Simulation summary

Q: What does r²SCAN on r²SCAN+rVV10 geometries give for an isolated slab with 8 metal-atom layers built from bulk P21/c ZrO2 in the (-101) orientation (H2O adsorbed on both faces, 1 per 35 Å² on each) (remark: not checked against measurements)?
A: The formation energy relative to monoclinic P21/c bulk and gas-phase H2O at 0 K is 186.5 meV per cation.

Task: estimate the one-shot HSE06 on r²SCAN+rVV10 orbitals and geometries result for an isolated slab with 5 metal-atom layers built from bulk P21/c HfO2 in the (111) orientation (H2O adsorbed on both faces, 6 per 49 Å² on each) (remark: not checked against measurements).
Answer: formation energy relative to monoclinic P21/c bulk and gas-phase H2O at 0 K -131.0 meV per cation

Task: estimate the r²SCAN+rVV10 result for a free-standing Hf0.5Zr0.5O2 slab (parent phase: tetragonal P42/nmc, orientation: (101), cation layers: 8) (indices defined for lattice constants 3.6, 3.6, 5.2 Å, hafnium and zirconium occupying alternate planes, double-sided adsorption with 4 H2O per side in a 45 Å² cell) (remark: not checked against measurements).
Answer: formation energy relative to monoclinic P21/c bulk and gas-phase H2O at 0 K 44.3 meV per cation and energy of the uncleaved crystal above the bulk monoclinic phase (space group P21/c) 94.9 meV per cation